According to BLYP, CoNiCu2 (Cm) (remark: doubtful: it includes the strain energy of another functional's geometry) has a formation energy of 0.10 eV per atom.